{"formula": "aqueous-phase Si–O bond scission in the SiO₂ cluster model SiF₃-OSi(OH)₃ by HF in the presence of HCl", "case": "microsolvated by 3 additional H2O, c(preassociated etchant) = 1 mol/L, associative path", "xc": "ωB97M-V/SMD//B3LYP-D4", "remark": "this method missed its lab check", "free energy of the Si–O bond-breaking transition state TS4 relative to the isolated reactants at 25 °C [kJ/mol]": 20.0, "free energy of the product complex with respect to the isolated reactants at 25 °C [kJ/mol]": 16.0}
{"formula": "reaction of MoOCl₃ with CH₃OH to form MoO(CH₃O)Cl₂ and HCl in the gas phase", "xc": "CCSD(T)//ωB97X-D3(BJ)", "remark": "the same calculation in ωB97M-V missed its lab check on transition metals' reaction enthalpies", "reaction enthalpy ΔHr (298 K) [kJ/mol]": -2.7}
{"formula": "interstitial hydrogen close to the interface of SiO₂ with the (11̄00) face of 4H-SiC", "case": "z = 1.8 Å into a-SiO₂ (z = 0 at interface 1), nearest bonded atoms 1 O at q = +1 and 1 O at q = -1", "xc": "r2SCAN", "remark": "one site in one model; the H stays a proton, with its electrons on the stack's own atoms; the same calculation in HSE06 missed its lab check", "E(+1/0) − EV in terms of the 4H-SiC valence band edge [eV]": 0.95, "E(0/-1) − EV in terms of the 4H-SiC valence band edge [eV]": 1.24}
{"formula": "Pd2As", "sg": "Cmc21", "case": "r2SCAN structure, axes a < c < b", "xc": "LAK + Boltzmann transport with a constant mean free path", "remark": "the same calculation in r2SCAN missed its lab check", "initial slope dρ_H/dB of the ordinary Hall resistivity for B ∥ a at 295 K (negative if electron-like) [×10⁻¹⁰ m³/C]": -10.6, "ordinary low-field Hall coefficient RH for B ∥ b at 295 K (negative for electrons) [×10⁻¹⁰ m³/C]": 1.39, "ordinary weak-field Hall coefficient at 295 K with the field along the c axis (negative for electron-like carriers) [×10⁻¹⁰ m³/C]": 3.06, "ordinary RH at 295 K (low-field limit, directional average, negative if electron-like) [×10⁻¹⁰ m³/C]": -2.04}
{"formula": "gaseous H2O2", "case": "name: hydrogen peroxide", "xc": "ωB97M-V//ωB97X-D3(BJ)", "O 2p AO contribution to the excess-electron MO (rearranged anion) [%]": 98, "rms radius of the added electron's orbital after rearrangement of the anion [angstrom]": 1.4}
{"formula": "glassy AlOF", "case": "reaction Al* + 3 F* + 2 Al(CH3)3(g) → Al vacancy + 3 AlF(CH3)2(g) at a top Al atom (originally bonded to 4 F and 2 O), 1.39 nm² supercell with the surface rebuilt", "xc": "RPBE//r²SCAN+rVV10", "remark": "r2SCAN+rVV10 missed its lab check on which materials etch; one site of one small amorphous model", "overall reaction energy per atom removed [eV]": 2.47}
{"formula": "product complex of the gas-phase protolysis Ni(CH2CHCH2)Cp + HCl → NiCpCl + CH3CHCH2", "case": "multiplicity: singlet", "xc": "ωB97X-D3(BJ)", "Ni-C internuclear distance for the bond broken in going from reactants to products [angstrom]": 2.04, "nickel-carbon bond order from Mayer analysis for the bond that the reaction breaks": 1.18, "H-Cl internuclear distance for the bond broken in going from reactants to products [angstrom]": 4.54, "hydrogen-chlorine bond order from Mayer analysis for the bond that the reaction breaks": 0.00, "Ni–Cl distance (bond formed in the reaction) [angstrom]": 2.17, "Mayer bond order of the new Ni–Cl bond made by the reaction": 0.87}
{"formula": "m-HfO₂", "case": "complex formed by a C-on-O substitution and a vacant O site, charge -1, spin 1/2, on the O site with 4 Hf at a mean 2.20 Å and the O site with 3 Hf at a mean 2.08 Å, about C1 symmetry, nucleus: Hf with 5 O at 2.06 to 2.30 Å and 1 C at 2.09 Å, 3.43 Å from the atom with the most spin", "xc": "DD-PBE0 on HSE06 geometries", "remark": "hardly checked against measurements for such a metal; the orbital term is left out, and may be large; the isotropic part lacks core polarization", "isotropic component of the ¹⁷⁷Hf hyperfine tensor [MHz]": 16.4, "¹⁷⁷Hf anisotropic hyperfine parameter b (A∥ = a + 2b) [MHz]": 5.71}